{"compound": "L12 Pd₃Sn", "system": "(2 2 1) surface", "method": "r2SCAN meta-GGA", "surface formation energy [J/m^2]": 1.43}
{"compound": "Ga2 O4 Sn1", "space_group": "Ama2, No. 40", "system": "(1 3 1) surface", "method": "r2SCAN meta-GGA", "surface formation energy [J/m^2]": 0.96}
{"compound": "In3 K2 O6 Tl1", "space_group": "C2/m, No. 12", "system": "(1 3 1) surface", "method": "r2SCAN meta-GGA", "surface formation energy [J/m^2]": 0.54}
{"compound": "TiTa3S6", "space_group": "Cmcm", "system": "(011) surface", "method": "r2SCAN+rVV10", "surface formation energy [J/m^2]": 1.11}
{"compound": "Al1 Hf1 Pt5", "space_group": "P4/mmm, No. 123", "system": "(1 1 2) surface", "method": "r2SCAN meta-GGA", "surface formation energy [J/m^2]": 1.98}
{"compound": "Cd12 La1 N1 Te15 Zn3", "space_group": "R3m, No. 160", "system": "(101̄1) surface", "method": "r2SCAN meta-GGA", "surface formation energy [J/m^2]": 0.27}
{"compound": "Na2 Se2 Zn1", "space_group": "Ibam, No. 72", "system": "(0 1 0) surface", "method": "r2SCAN meta-GGA", "surface formation energy [J/m^2]": 0.28}
{"compound": "F13 Nb2 Sc2", "space_group": "P1̄, No. 2", "system": "(0 1 0) surface", "method": "r2SCAN meta-GGA", "surface formation energy [J/m^2]": 0.68}
{"compound": "Sr15Be(O2)16", "space_group": "Cm", "system": "(201) surface", "method": "r2SCAN meta-GGA", "surface formation energy [J/m^2]": 0.68}
{"compound": "N3 Sc1 Ti5", "space_group": "Imma, No. 74", "system": "(1 0 3) surface", "method": "r2SCAN meta-GGA", "surface formation energy [J/m^2]": 2.03}
{"compound": "S1 Zr2", "space_group": "Pnma, No. 62", "system": "(3 0 1) surface", "method": "r2SCAN+rVV10", "surface formation energy [J/m^2]": 1.67}
{"compound": "AgHgI2", "space_group": "P-1", "system": "(010) surface", "method": "r2SCAN+rVV10", "surface formation energy [J/m^2]": 0.13}
{"compound": "La1 Pd3 Si1", "space_group": "Imma, No. 74", "system": "(0 1 1) surface", "method": "r2SCAN meta-GGA", "surface formation energy [J/m^2]": 1.02}
{"compound": "C1 Gd2", "space_group": "P3̄m1, No. 164", "system": "(0001) surface", "method": "r2SCAN meta-GGA", "surface formation energy [J/m^2]": 0.59}
{"compound": "Ru7 Ta1 Ti6", "space_group": "R3̄, No. 148", "system": "(145̄0) surface", "method": "r2SCAN meta-GGA", "surface formation energy [J/m^2]": 2.73}
{"compound": "Be6 Cd27 Ga2 S35", "space_group": "P1, No. 1", "system": "(0 1 0) surface", "method": "r2SCAN meta-GGA", "surface formation energy [J/m^2]": 0.60}
{"compound": "As2 Ca4 O1", "space_group": "I4̄2d, No. 122", "system": "(1 0 0) surface", "method": "r2SCAN+rVV10", "surface formation energy [J/m^2]": 0.75}
{"compound": "Ir2Sn2Sb", "space_group": "P63/mmc", "system": "(20-21) surface", "method": "r2SCAN meta-GGA", "surface formation energy [J/m^2]": 1.11}
{"compound": "Ga1 O12 Ti3 Tl9", "space_group": "Pm, No. 6", "system": "(1 0 1̄) surface", "method": "r2SCAN meta-GGA", "remark": "perhaps lowered by a distortion", "surface formation energy [J/m^2]": 0.20}
{"compound": "Au1 Co1 Hf1 Zn1", "space_group": "I4̄m2, No. 119", "system": "(1 1 2) surface", "method": "r2SCAN meta-GGA", "surface formation energy [J/m^2]": 1.74}
{"compound": "C1 Ta3", "space_group": "R3̄m, No. 166", "system": "(101̄1) surface", "method": "r2SCAN meta-GGA", "surface formation energy [J/m^2]": 2.95}
{"compound": "Ni3 O8 V2", "space_group": "P4₃32, No. 212", "system": "(1 0 0) surface", "method": "r2SCAN meta-GGA", "surface formation energy [J/m^2]": 1.03}
{"compound": "Ca3Ga3Ge2SbO14", "space_group": "P321", "system": "(20-21) surface", "method": "r2SCAN meta-GGA", "remark": "may be polar", "surface formation energy [J/m^2]": 1.32}
{"compound": "VTcSi4", "space_group": "P6422", "system": "(10-12) surface", "method": "r2SCAN meta-GGA", "surface formation energy [J/m^2]": 2.11}
{"compound": "Cl2 Er1", "space_group": "F4̄3m, No. 216", "system": "(1 1 1) surface", "method": "r2SCAN+D4", "surface formation energy [J/m^2]": 0.45}
{"compound": "Al3 Ge2 K3 Li1 Na3 O12", "space_group": "P1, No. 1", "system": "(0 1 1) surface", "method": "r2SCAN meta-GGA", "surface formation energy [J/m^2]": 0.96}
{"compound": "Bi1 Na1 Sr2 Te1", "space_group": "P4/nmm, No. 129", "system": "(1 1 0) surface", "method": "r2SCAN+rVV10", "surface formation energy [J/m^2]": 0.48}
{"compound": "HfO2", "space_group": "Pca21", "system": "(111) surface, another cut", "method": "r2SCAN meta-GGA", "remark": "may be polar", "surface formation energy [J/m^2]": 1.65}
{"compound": "Sc5Se2S6", "space_group": "P4332", "system": "(110) surface", "method": "r2SCAN+rVV10", "surface formation energy [J/m^2]": 0.67}
{"compound": "Co2 Fe1 Si3", "space_group": "Cmmm, No. 65", "system": "(1 3 1) surface", "method": "r2SCAN meta-GGA", "surface formation energy [J/m^2]": 1.41}
{"compound": "BaSr5Fe2Ga2O12", "space_group": "Amm2", "system": "(001) surface", "method": "r2SCAN+U", "surface formation energy [J/m^2]": 0.75}
{"compound": "H5 Na4 Rh1", "space_group": "I4/m, No. 87", "system": "(3 1 0) surface", "method": "r2SCAN+rVV10", "remark": "perhaps lowered by a distortion", "surface formation energy [J/m^2]": 0.40}